At the HSE06 level, Hf2Zr4FeSn2 in Amm2, No. 38 shows an E_form of -0.26 eV atom⁻¹.

According to PBEsol, Ti3AsSe3 in P63/m, No. 176 has an E_form of -1.18 eV atom⁻¹.

At the r2SCAN level, W3Au in Pm-3n, No. 223 shows an E_form of 0.38 eV atom⁻¹.

According to SevenNet-l3i5 (machine-learned potential), GdCuO2 in R-3m, No. 166 has an E_form of -2.34 eV atom⁻¹.

According to PET-OMAD-S (machine-learned potential), Sc5PdGa4 in P4/mmm, No. 123 has an E_form of -0.70 eV atom⁻¹.

According to SevenNet-l3i5 (machine-learned potential), SrCaRuCuO6 in R3 has an E_form of -1.63 eV atom⁻¹.

At the r2SCAN level, HfTi3Ga2Si4 in Cm shows an E_form of -0.53 eV atom⁻¹.

According to HSE06, In2PBi in I-42d, No. 122 (remark: doubtful: it includes the strain energy of another functional's geometry) has an E_form of -0.15 eV atom⁻¹.